Computed values

With HSE, we obtain for interstitial H in theta-Al2O3 [C2/m] (net spin 0 μB at charge +1 and 1 μB at charge 0) (remark: one charge is never the lowest (negative U); such energies were too low in their lab check) a vertical electron photoionization energy of the defect in charge state 0 of 5.34 eV and a vertical luminescence energy for valence-band hole capture, initial defect charge 0 of 1.24 eV.
With HSE, we obtain for substitutional N on the O site (NO) in cassiterite (tin(IV) oxide) (net spin 1 μB at charge +4 and 2 μB at charge +3, in a metastable form at charge +3) (remark: it has rearranged away from the named sites; the same atoms are lower as another defect; one charge is never the lowest (negative U); such energies were too low in their lab check) a vertical electron photoionization energy of the defect in charge state +3 of 1.43 eV and a vertical luminescence energy for valence-band hole capture, initial defect charge +3 of 1.43 eV.
With HSE, we obtain for substitutional P on the Al site (PAl) in wurtzite aluminium nitride [P63mc, no. 186] (net spin 1 μB at charge +1 and 0 μB at charge 0, in a metastable form at charge 0) (remark: one charge is never the lowest (negative U); such energies were too low in their lab check) a vertical electron photoionization energy of the defect in charge state 0 of 4.17 eV and a vertical luminescence energy for valence-band hole capture, initial defect charge 0 of 1.42 eV.
Calculations on P on N's site next to a vacancy of N in wurtzite GaN [P63mc] (net spin 1 μB at charge 0 and 0 μB at charge -1) with HISS (remark: such values missed their lab check) yield a vertical electron photoionization energy of the defect in charge state -1 of 1.55 eV and a vertical luminescence energy for valence-band hole capture, initial defect charge -1 of 2.51 eV.
Calculations on substitutional C on the La site (CLa) in hexagonal lanthanum(III) oxide (net spin 1 μB at charge +2 and 0 μB at charge +1) with HSE (remark: the same atoms are lower as another defect; the host also self-traps holes; such energies were too low in their lab check) yield a vertical photoionisation energy for hole release from charge state +2 of 2.17 eV.
Calculations on substitutional Sn on the Hf site complexed with substitutional Ta on the Hf site (SnHf–TaHf) in baddeleyite-type hafnium dioxide (net spin 1 μB at charge -2 and 2 μB at charge -3) with DD-r²SCAN (remark: the pair isn't bound at some charges; such values missed their lab check) yield a vertical electron photoionization energy of the defect in charge state -3 of 1.48 eV.
With HISS, we obtain for a native Si interstitial (Si_i) in diamond cubic elemental silicon [Fd-3m, no. 227] (net spin 0 μB at charge +2 and 1 μB at charge +1) (remark: one charge is never the lowest (negative U); such values missed their lab check) a vertical electron photoionization energy of the defect in charge state +1 of 1.01 eV and a vertical luminescence energy for valence-band hole capture, initial defect charge +1 of 0.41 eV.
Calculations on a substitutional Ga atom complexed with a substitutional S atom (GaGe–SGe) in diamond-cubic germanium (net spin 1 μB at charge 0 and 0 μB at charge -1) with DD-r²SCAN (remark: it has rearranged away from the named sites; such values missed their lab check) yield a vertical electron photoionization energy of the defect in charge state -1 of 0.64 eV and a vertical luminescence energy for valence-band hole capture, initial defect charge -1 of 0.07 eV.
Calculations on substitutional Sb on the Y site (SbY) in cubic yttrium(III) oxide [Ia-3, no. 206] (on the Y site with 6 O neighbours at a mean 2.28 Å, net spin 0 μB at charge -2 and 1 μB at charge -3) with r²SCAN (remark: it has rearranged away from the named sites; one charge is never the lowest (negative U); one charge would lose its carrier to a band; such energies were too low in their lab check) yield a vertical electron photoionization energy of the defect in charge state -3 of 1.86 eV.
With r²SCAN, we obtain for a vacancy of O next to a vacancy of Zr in HfZrO4 [Pc] (on the O site with 1 Hf + 2 Zr neighbours at a mean 2.11 Å, net spin 1 μB at charge -1 and 0 μB at charge -2) (remark: one charge is never the lowest (negative U); the host also self-traps holes; such energies were too low in their lab check) a vertical photoionisation energy for hole release from charge state -1 of 2.04 eV.
With r²SCAN, we obtain for substitutional O on the As site complexed with an As-site vacancy (OAs–VAs) in zinc-blende gallium monoarsenide [F-43m, no. 216] (net spin 1 μB at charge -1 and 0 μB at charge -2, in a metastable form at charge -1) (remark: one charge is never the lowest (negative U); the same atoms are lower as another defect; such energies were too low in their lab check) a vertical electron photoionization energy of the defect in charge state -2 of 0.43 eV and a vertical luminescence energy for valence-band hole capture, initial defect charge -2 of 0.52 eV.
With r²SCAN, we obtain for substitutional Mg on the Si site complexed with an O-site vacancy (MgSi–VO) in low quartz (silicon(IV) oxide) (net spin 0 μB at charge 0 and 1 μB at charge -1, in a metastable form at charge -1) (remark: such energies were too low in their lab check) a vertical electron photoionization energy of the defect in charge state -1 of 4.87 eV and a vertical luminescence energy for valence-band hole capture, initial defect charge -1 of 1.74 eV.